According to PBEsol, Zn6TiO8 (space group Fm-3m) (+1.5% uniaxial strain along [111], other dimensions held) has a strain energy per atom of 1.765 meV per atom and a stress along the uniaxial loading direction (positive for tension) of 3.612 GPa. At the WC level, antifluorite dimagnesium silicide ([001] axis strained uniaxially by -1.2%) shows a strain energy per atom of 1.081 meV per atom and a stress along the uniaxial loading direction (positive for tension) of -1.349 GPa. According to non-SCC DFTB (tight binding), alpha-quartz silicon(IV) oxide (space group #154) ([0001] axis strained uniaxially by +1%) has a strain energy per atom of 0.262 meV per atom and a stress along the uniaxial loading direction (positive for tension) of 0.677 GPa. At the PET-OMat-S (machine-learned potential) level, Mg2GaPN4 (space group #31) (-0.8% (001) biaxial strain) shows a strain energy per atom of 1.528 meV per atom and a mean in-plane stress (negative in compression) of -2.746 GPa. At the optB88-vdW level, CuZn2GaTe4 (space group #121) (+0.8% (100) biaxial strain) shows a strain energy per atom of 0.726 meV per atom and a mean in-plane stress (negative in compression) of 0.499 GPa. According to PBEsol, K2NiF4-type Ba2ZrO4 ([110]–[001] shear strain: +2.25%) has a strain energy per atom of 1.168 meV per atom and a shear stress σs of 1.002 GPa. At the MACE-MPA-0 (machine-learned potential) level, Cd4Zn2SeS3Te2 (space group C2) (-4.5% biaxial strain in the (001) plane, other dimensions held) shows a strain energy per atom of 38.22 meV per atom and a mean in-plane stress (negative in compression) of -5.387 GPa. According to GFN1-xTB (tight binding), Ga2AlPAs2 (space group #119) (biaxially strained by +1.6% in the (001) plane, cell otherwise fixed) has a strain energy per atom of 4.635 meV per atom and a mean in-plane stress (negative in compression) of 1.972 GPa. At the MACE-MPA-0 (machine-learned potential) level, ZrCo2P2 (space group P-3m1) (+3% uniaxial strain along [11-20], other dimensions held) shows a strain energy per atom of 8.681 meV per atom and a stress along the uniaxial loading direction (positive for tension) of 6.601 GPa. According to SevenNet-0 (machine-learned potential), Ga7AlN5As3 (space group #156) (biaxially strained by -4.5% in the (0001) plane, cell otherwise fixed) has a strain energy per atom of 30.64 meV per atom and a mean in-plane stress (negative in compression) of -7.467 GPa. According to PET-MAD-S 1.6+D3(BJ) (machine-learned potential), tetragonal lead(II) titanate (space group #99) (biaxially strained by +2% in the (110) plane, cell otherwise fixed) (remark: doubtful: it relaxed to a cell whose proportions differ from the given one's by over 8%) has a strain energy per atom of 6.735 meV per atom and a mean in-plane stress (negative in compression) of 4.084 GPa. At the PET-OMAD-S (machine-learned potential) level, Cd2Zn4S3Se3 (space group #156) (+1% (10-10) biaxial strain) shows a strain energy per atom of 1.469 meV per atom and a mean in-plane stress (negative in compression) of 1.049 GPa.